First-principles data

Ga₂Ni₄TaSc (Amm2, no. 38) was studied in r²SCAN, where its DOS within ~0.4 eV of EF equals 0.544 states/eV per atom.
Indium-site gallium (Ga_In) in L12 In₃U (1 in 24) was studied in rVV10 (remark: doubtful: the result may have an error that comes from the set-up or the analysis), where its highest spin moment of any atom equals 2.358 Bohr magnetons.